Crystal, Case, Method, Remark, Result
gaseous TeOF, name: fluorooxotellurium, PBE0-D3(BJ)//ωB97X-D3(BJ), this method's mean absolute error is over its lab check's limit, adiabatic electron affinity Eea 1.88 eV
gaseous BrCN, name: cyanogen bromide, r2SCAN-D4//ωB97X-D3(BJ), not checked against measurements, adiabatic electron affinity Eea 1.46 eV; anion vertical electron detachment energy (VEDE) 3.78 eV
gaseous Si(CH2tBu)Cl3, name: trichloro(neopentyl)silane, PBE0-D3(BJ)//ωB97X-D3(BJ), this method's mean absolute error is over its lab check's limit, adiabatic electron affinity Eea 0.39 eV
gaseous GaH3(NH3), name: amminetrihydridogallium, B2GP-PLYP-D3(BJ)//ωB97X-D3(BJ), not checked against measurements; the ion is at best metastable; a dipole-bound anion wouldn't show in this basis, adiabatic electron affinity (AEA) with the anion as a loose complex of fragments -0.41 eV
gaseous In(OMe), name: methoxoindium, ωB97M-V//ωB97X-D3(BJ), not checked against measurements; more diffuse functions might bind the anion more, adiabatic electron affinity Eea 0.11 eV; anion vertical electron detachment energy (VEDE) 0.17 eV
gaseous SeOF, name: fluorooxoselenium, PBE0-D3(BJ)//ωB97X-D3(BJ), this method's mean absolute error is over its lab check's limit, adiabatic electron affinity Eea 1.66 eV
gaseous SnMe2(NH2)2, name: diamidodimethyltin, ωB97M-V//ωB97X-D3(BJ), not checked against measurements; the ion is at best metastable, adiabatic electron affinity Eea -0.39 eV; anion vertical electron detachment energy (VEDE) 0.86 eV
gaseous ZnCl(dmp), name: chloro(3-dimethylaminopropyl)zinc, ωB97M-V//ωB97X-D3(BJ), not checked against measurements; the ion is at best metastable; a dipole-bound anion wouldn't show in this basis, adiabatic electron affinity Eea -0.24 eV
gaseous BCl2(NMe2), name: dichloro(dimethylamino)borane, PBE0-D3(BJ)//ωB97X-D3(BJ), not checked against measurements; the ion is at best metastable; a dipole-bound anion wouldn't show in this basis, adiabatic electron affinity Eea -0.54 eV
gaseous ZrCpH, name: (cyclopentadienyl)hydridozirconium, B2GP-PLYP-D3(BJ)//ωB97X-D3(BJ), not checked against measurements; a ground state's spin is unsure, adiabatic electron affinity Eea 0.47 eV; anion vertical electron detachment energy (VEDE) 0.47 eV
gaseous BF2I, name: difluoroiodoborane, CCSD(T)//ωB97X-D3(BJ), not checked against measurements, adiabatic electron affinity Eea 0.29 eV; anion vertical electron detachment energy (VEDE) 1.87 eV
gaseous GaH3(SMe2), name: (dimethyl sulfide)trihydridogallium, B2GP-PLYP-D3(BJ)//ωB97X-D3(BJ), not checked against measurements; the ion is at best metastable; a dipole-bound anion wouldn't show in this basis, adiabatic electron affinity (AEA) with the anion as a loose complex of fragments -0.29 eV
gaseous PH2F, name: fluorophosphine, CCSD(T)//ωB97X-D3(BJ), not checked against measurements; the ion is at best metastable, adiabatic electron affinity Eea -0.48 eV; anion vertical electron detachment energy (VEDE) 0.72 eV
gaseous BCl(OH2), name: aquachloroboron, PBE0-D3(BJ)//ωB97X-D3(BJ), not checked against measurements; the ion is at best metastable, adiabatic electron affinity Eea 0.58 eV; anion vertical electron detachment energy (VEDE) 0.88 eV
gaseous Mo(acac)2, name: bis(acetylacetonato)molybdenum, B2GP-PLYP-D3(BJ)//ωB97X-D3(BJ), not checked against measurements; a ground state's spin is unsure, AEA (anion rearranges) 0.60 eV; vertical detachment energy of the rearranged anion 1.49 eV
gaseous BMe(NMe2), name: (dimethylamido)(methyl)boron, CCSD(T)//ωB97X-D3(BJ), not checked against measurements; more diffuse functions might bind the anion more; the ion is at best metastable, adiabatic electron affinity Eea 0.00 eV; anion vertical electron detachment energy (VEDE) 0.17 eV
gaseous AlH3(OH2), name: aquatrihydridoaluminium, ωB97M-V//ωB97X-D3(BJ), not checked against measurements; the ion is at best metastable; a dipole-bound anion wouldn't show in this basis, adiabatic electron affinity (AEA) with the anion as a loose complex of fragments -0.11 eV
gaseous GaH2(NEtMe), name: (ethylmethylamido)dihydridogallium, CCSD(T)//ωB97X-D3(BJ), not checked against measurements; the ion is at best metastable, adiabatic electron affinity Eea -0.03 eV; anion vertical electron detachment energy (VEDE) 0.72 eV
gaseous GaH3(OMe2), name: (dimethyl ether)trihydridogallium, r2SCAN-D4//ωB97X-D3(BJ), not checked against measurements; the ion is at best metastable; a dipole-bound anion wouldn't show in this basis, adiabatic electron affinity (AEA) with the anion as a loose complex of fragments -0.02 eV
gaseous IrMeCl, name: chloro(methyl)iridium, CCSD(T)//ωB97X-D3(BJ), "not checked against measurements; includes a large, rough spin-orbit shift; a ground state's spin is unsure", AEA (anion rearranges) 2.72 eV
gaseous SiHEt2, name: diethylhydridosilicon, PBE0-D3(BJ)//ωB97X-D3(BJ), this method's mean absolute error is over its lab check's limit, adiabatic electron affinity Eea 0.91 eV
gaseous SiHClBr2, name: dibromochlorosilane, PBE0-D3(BJ)//ωB97X-D3(BJ), not checked against measurements, adiabatic electron affinity Eea 0.97 eV; anion vertical electron detachment energy (VEDE) 2.78 eV
gaseous GeMe3(O2CH), name: (formato)trimethylgermane, ωB97M-V//ωB97X-D3(BJ), not checked against measurements; the ion is at best metastable, adiabatic electron affinity (AEA) with the anion as a loose complex of fragments -0.60 eV; anion vertical detachment energy (anion consists of loosely bound fragments) 3.07 eV
gaseous AlHBr2, name: dibromohydridoaluminium, r2SCAN-D4//ωB97X-D3(BJ), not checked against measurements, adiabatic electron affinity Eea 1.25 eV; anion vertical electron detachment energy (VEDE) 2.27 eV
gaseous C5H4N (SMILES [c]1ccncc1), -, ωB97M-V//ωB97X-D3(BJ), not checked against measurements, adiabatic electron affinity Eea 1.50 eV
gaseous HNCO, name: isocyanic acid, CCSD(T)//ωB97X-D3(BJ), the ion is at best metastable, adiabatic electron affinity Eea -0.49 eV
gaseous ZrCp(NH2)3, name: triamido(cyclopentadienyl)zirconium, PBE0-D3(BJ)//ωB97X-D3(BJ), not checked against measurements; more diffuse functions might bind the anion more; the ion is at best metastable, adiabatic electron affinity Eea -0.39 eV; anion vertical electron detachment energy (VEDE) 0.10 eV
gaseous CHFCHCH2, -, ωB97M-V//ωB97X-D3(BJ), not checked against measurements, adiabatic electron affinity Eea 0.51 eV
gaseous Ni(OMe), name: methoxonickel, B2GP-PLYP-D3(BJ)//ωB97X-D3(BJ), not checked against measurements; spin-contaminated; an electronic state is unsure; a ground state's spin is unsure, adiabatic electron affinity Eea 1.37 eV
gaseous RhMe(CO)4, name: tetracarbonyl(methyl)rhodium, r2SCAN-D4//ωB97X-D3(BJ), not checked against measurements; the ion is at best metastable, adiabatic electron affinity Eea 0.92 eV; anion vertical electron detachment energy (VEDE) 1.78 eV
gaseous BF3, name: boron trifluoride, r2SCAN-D4//ωB97X-D3(BJ), not checked against measurements; the ion is at best metastable, adiabatic electron affinity Eea -0.38 eV; anion vertical electron detachment energy (VEDE) 1.08 eV
gaseous BEtCl2, name: dichloro(ethyl)borane, PBE0-D3(BJ)//ωB97X-D3(BJ), not checked against measurements; the ion is at best metastable, adiabatic electron affinity Eea 0.13 eV; anion vertical electron detachment energy (VEDE) 1.24 eV